Crystal & Symmetry & System & Method & Work function [eV] \\
\hline
CaCu2Ga8 & I4/mmm & (114) surface & r2SCAN & 4.17 \\
NbC$_{8}$ & P6/mmm & (10$\bar{1}$2) face & PBEsol & 4.48 \\